| crystal | space group | theory | F_vib(50 K) [meV/atom] | F_vib(100 K) [meV/atom] | F_vib(200 K) [meV/atom] | F_vib(298 K) [meV/atom] | F_vib(600 K) [meV/atom] | F_vib(1000 K) [meV/atom] |
|---|---|---|---|---|---|---|---|---|
| YCoO3 | Pnma | r²SCAN+U | 71 | 70 | 64 | 50 | -26 | -182 |
| LaY7O12 | I212121 | DFT-r2SCAN | 58 | 56 | 47 | 30 | -61 | -238 |
| Sr2Np2O7 | P21/m | DFT-r2SCAN | 53 | 51 | 38 | 17 | -87 | -281 |
| Sm3Sb5O12 | I-43m | DFT-r2SCAN | 56 | 53 | 41 | 20 | -82 | -274 |
| CrAsSe4 | C2/m | r²SCAN+rVV10 | 28 | 23 | 2 | -30 | -172 | -420 |
| CsAgCl2 | Cmcm | r²SCAN+rVV10 | 17 | 8 | -24 | -68 | -248 | -545 |
| Ca2CoF6 | P21/c | r²SCAN+U | 47 | 45 | 34 | 13 | -91 | -288 |
| C4H4BrCsN2O3 | P21/c | r²SCAN+rVV10 | 168 | 165 | 155 | 139 | 69 | -65 |
| CsSmCdSe3 | Cmcm | r²SCAN+rVV10 | 19 | 11 | -18 | -59 | -228 | -513 |
| Zr3Cu4Si2 | P-62m | DFT-r2SCAN | 37 | 35 | 20 | -5 | -125 | -342 |
| HfV2O7 | Pa-3 | DFT-r2SCAN | 72 | 69 | 58 | 38 | -55 | -233 |
| Ag3CrSe4 | P-43m | r²SCAN+rVV10 | 22 | 14 | -16 | -57 | -225 | -508 |